Simulation summary

## In₂Ga₃AlSb₆ [P3m1, trigonal]
PBE results
mean atomic volume: 32.2 Å3/atom

## Ta2S3Se [P3m1]
LDA results
mean atomic volume: 18.5 Å3/atom